Crystal; Space group; Case; Theory; Remark; Result
gas-phase dissociative electron attachment e⁻ + PMe2(NEtMe) → PMe2⁻ + NEtMe; -; -; B2GP-PLYP-D3(BJ)//ωB97X-D3(BJ); not checked against measurements; thermochemical threshold energy at 0 K 2.38 eV
gaseous MgF; -; name: magnesium monofluoride; binary-encounter-Bethe (BEB) theory on G0W0 levels//ωB97X-D3(BJ); not checked against measurements; "total electron-impact ionization cross section at 70 eV 4.21 Å²; total electron-impact ionization cross section at 100 eV 4.05 Å²; total electron-impact ionization cross section at 200 eV 3.24 Å²; total electron-impact ionization cross section at 500 eV 1.95 Å²; total electron-impact ionization cross section at 1000 eV 1.20 Å²"
extra O atom at an interstitial site near the amorphous HfO2/amorphous InGaZnO4 interface; -; 4.5 Å from interface 2 in a-InGaZnO4, bonded to 2 O for q = +2 and to 1 In + 2 Zn for q = -2; DFT-HSE06; "one site in one model; a metastable level; the glass itself may hold the carrier; the defect moves or rebonds away from this site; not converged with the cell's size; its depth differs with its charge; this method missed its lab check"; "transition level above valence band of amorphous InGaZnO4 (-1/-2) 1.71 eV; transition level below conduction band of amorphous InGaZnO4 (-1/-2) 0.91 eV; transition level above valence band of amorphous HfO2 (-1/-2) 1.16 eV; transition level below conduction band of amorphous HfO2 (-1/-2) 4.39 eV"
o-HfO2 (Pca2₁, polar) with 3.12% of O sites vacant and uncompensated; -; (111) orientation, +2% equibiaxial strain, Hf32O62 simulation cell, homogeneous P reversal via Pbcm, O traversing the metal-ion planes; HSE06 on r2SCAN+rVV10 geometries; not checked against measurements; switching barrier 201.9 meV per formula unit
SiH3Cl(ads) → SiH3(ads) + Cl(ads) on Si-terminated Mo3Si(110), PF3-precovered at 3.7 nm⁻²; -; in-plane cell area 1.35 nm²; rev-vdW-DF2; "this method missed its lab check on clean surfaces' barriers; the layer rearranges into a higher form than its reference, and a lower one may exist"; "activation barrier from the adsorbed reactant 0.40 eV; reverse activation barrier from the separately adsorbed products 0.43 eV; energy of the transition state relative to the gas-phase reactant -0.50 eV; energy of the transition state less that on the clean surface, both relative to the gas 0.86 eV"
isolated Ti(ads) on biaxially strained Al(111) (ε = −1.5%, compressive); -; -; r2SCAN+rVV10; -; "distance to the nearest Al atom (at the easiest hop's saddle) 2.56 Å; height above the clean surface's outermost atom (at the easiest hop's saddle) 1.94 Å; magnitude of its Hirshfeld spin moment (at the easiest hop's saddle) 2.03 μB"
rhombohedral bismuth selenide; R-3m; Zr_Bi defect; DD-RSH-CAM; -; "distance from the Zr atom to its nearest neighbour, Se (charge +1) 2.68 Å; displacement of the Zr atom from the lattice site (charge +1) 0.18 Å"
amorphous In-Ga-Zn oxide (In:Ga:Zn = 5:1:6); -; "Ga atom (neighbours O at 1.84, 2.01, 2.04 and 2.07 Å; H at 1.68 Å; nearest metal Zn at 2.80 Å; 1.68 Å from the defect) at an O vacancy holding two H (charge +2; as one H on metal and a hydroxyl; the missing O was bonded to 2 In and 1 Ga; nearest metals Ga at 1.8 Å, In at 2.3 Å, In at 2.4 Å, Zn at 3.4 Å and Zn at 3.7 Å)"; HSE06 on r2SCAN geometries; "such values missed their lab check; a learned potential made the glass"; "quadrupole coupling C_Q of ⁷¹Ga -26.7 MHz; field-gradient asymmetry η 0.64"
W(110)/m-HfO2(010)/W(110) stack with 5.6 extra O atoms per nm²; -; "O atom (bonded to 2 Hf at 1.95 to 1.99 Å and 1 W at 2.15 Å; 2.0 Å from the defect's centre; 2.2 Å into the monoclinic HfO2(010) from the electrode's outer plane) at an O vacancy (3.9 Å into the monoclinic HfO2(010) from the electrode's outer plane) in a stack"; PBEsol ΔSCF on r2SCAN geometries; "atoms' shifts narrowly missed their lab check; one small model of the interface; includes a wider rearrangement of the stack; the shift's zero is unsure by a few tenths of an eV"; "core-level O 1s binding-energy shift (relative to the mean line 3 to 5.5 Å from the metal in the monoclinic HfO2(010) without the defect) -0.20 eV; initial-state part of the O 1s shift (relative to the mean line 3 to 5.5 Å from the metal in the monoclinic HfO2(010) without the defect) 0.18 eV; final-state (screening) part of the O 1s shift (relative to the mean line 3 to 5.5 Å from the metal in the monoclinic HfO2(010) without the defect) -0.38 eV"
the aqueous cleavage of the In-O bond of In(OH)2(H2O)-OSi(OH)3 (a cluster model of a silicate of In) by HF2⁻; -; 3 further explicit waters, etchant at 1 mol/L, a path on which the metal first binds the new group; ωB97M-V/SMD//B3LYP-D4; "this method missed its lab check; the metal has fewer neighbors than in many solids, so may react far more easily than its film; the metal may hold too few waters; ωB97M-V's barriers on metals are below measured ones; forms with a further bridge, which can be much lower, were left out"; "Gibbs energy barrier at 25 °C (largest rise from the reactants or any minimum reached first) 35.4 kJ/mol; log10 of the Eyring rate per bond in s⁻¹ (25 °C, 1 mol/L of etchant) 6.6"
gaseous Zn(GeH3)Cl; -; name: chloro(germyl)zinc; binary-encounter-Bethe (BEB) theory on G0W0 levels//ωB97X-D3(BJ); not checked against measurements; "total electron-impact ionization cross section at 12 eV 0.379 Å²; total electron-impact ionization cross section at 15 eV 2.16 Å²; total electron-impact ionization cross section at 20 eV 4.89 Å²; total electron-impact ionization cross section at 30 eV 8.41 Å²; total electron-impact ionization cross section at 50 eV 10.8 Å²; total electron-impact ionization cross section at 70 eV 11.2 Å²"
amorphous In-Ga-Zn oxide (In:Ga:Zn = 3:1:2); -; O atom (neighbours Zn at 2.01 Å (which has 4 O), In at 2.09 Å (5 O), In at 2.14 Å (6 O)), defect-free, quenched sample 7, 1 eV broadening, energy scale calibrated to ZnO's measured peak; r2SCAN with half a core hole; "such values missed their lab check; a learned potential made the glass"; "onset of the O K-edge absorption (where the cross-section reaches 0.25 Mb) 530.75 eV; centroid of the O K-edge absorption (over 528 to 548 eV) 538.26 eV; peak energy of the O K-edge absorption (1st of 4 peaks) 533.6 eV; peak energy of the O K-edge absorption (2nd of 4 peaks) 537.6 eV; peak energy of the O K-edge absorption (3rd of 4 peaks) 542.1 eV; peak energy of the O K-edge absorption (4th of 4 peaks) 547.2 eV"
a-InGaO (In:Ga = 1:5); -; Ga atom (bonded to 5 O at 1.83 to 2.31 Å), pristine structure from quench run 7; r2SCAN with semicore states; "such values missed their lab check; a learned potential made the glass; the sign means little, as η is near 1"; quadrupole coupling C_Q of ⁷¹Ga -11.6 MHz
the Si vacancy on Si-terminated C11b MoSi2(112); -; top atoms shifted to the lowest form found in the cut's own cell; DFT-r2SCAN; "not checked against measurements; may depend on the cell's size; this form of the face wouldn't be stable in equilibrium"; "Vineyard attempt frequency (along [11-1]) 33 THz; magnitude of the saddle's imaginary frequency (along [11-1]) 3.3 THz"
thermal ALD of Rh on Rh(111) from Rh(EtCp)(CO)2, then H2O; -; doses: 10 Pa for 2 s then 100 Pa for 10 s, with 5 s purges; a mean-field microkinetic model on optB88-vdW//rev-vdW-DF2 (worse than guessing on published processes); "this model missed its lab check; the model has no sink for the precursor's carbon, so any that stays limits growth; no growth of Rh, with solid C favoured; that may be false, as this functional puts deposition too far uphill; not yet steady"; net Rh growth per cycle (200 °C) 0.076 atoms/nm²
β-Ga2O3; C2/m; In on Ga's site next to a vacancy of Ga, charge -1, spin 1, on the Ga site with 4 O at a mean 1.84 Å and the Ga site with 6 O at a mean 2.00 Å, about Cs symmetry; PBEsol on HSE06 geometries; -; "net spin on all the Ga atoms -0.03 electrons; net spin on all the In atoms 0.00 electrons; net spin on all the O atoms 2.03 electrons"